First-principles data

cubic VFeIrZn (No. 216) | DFT-r2SCAN | V/N: 13 Å³ per atom
tetragonal LaScIn (No. 129) | DFT-r2SCAN | V/N: 29 Å³ per atom
ZnGa3 (Pm-3m) | DFT-r2SCAN | V/N: 17 Å³ per atom
orthorhombic ZnTiO3 (No. 36) | DFT-r2SCAN | V/N: 11 Å³ per atom
NiMn2Te3 (P21/m) | r²SCAN+rVV10 | V/N: 25 Å³ per atom
orthorhombic Mg6Cu2Zn (No. 71) | DFT-r2SCAN | V/N: 19 Å³ per atom
tetragonal La2Ni3RuAs4 (No. 115) | DFT-r2SCAN | V/N: 17 Å³ per atom
KNaRhF6 (P312) | DFT-r2SCAN | V/N: 17 Å³ per atom
monoclinic Sr3Ag4Sn2 (No. 12) | DFT-r2SCAN | V/N: 28 Å³ per atom
orthorhombic Sr7SnP6 (No. 72) | r²SCAN+rVV10 | V/N: 31 Å³ per atom
rhombohedral KCu6Cl12 (No. 148) | r²SCAN+U+rVV10 | V/N: 22 Å³ per atom
rhombohedral KCdAsO4 (No. 148) | DFT-r2SCAN | V/N: 17 Å³ per atom